Computed values

crystal, system, method, remark, result
the reaction Al(CH3)2Cl* → Al(CH3)Cl* + CH3* on Al/Cu-terminated θ-CuAl2(101), -, optB88-vdW//rev-vdW-DF2, this method puts whole depositions too far uphill, reaction energy (each species adsorbed separately) 0.07 eV
surface step RhF6* → RhF5* + F* on the Si-terminated (011) facet of MnP-structured RhSi (axis convention b < a < c) at 12.6 Si/nm² precoverage, cell cross-section 1.58 nm^2, rev-vdW-DF2, "this method missed its lab check on clean surfaces' barriers; the surface itself rearranges; the layer rearranges into a higher form than its reference, and a lower one may exist; the search may have missed a lower arrangement of the layer; no saddle was found on the path; further bonds break past the saddle", energy of the proposed path's top relative to the gas-phase reactant -7.79 eV